Simulation summary

At the PBEsol level, a substitutional Pb impurity at the Mo site in orthorhombic MoW₆Ta in Cmmm (on 1 of 4 sublattice sites) shows a mean density of states in a window of roughly ±0.4 eV centred on E_F of 0.470 states/eV per atom.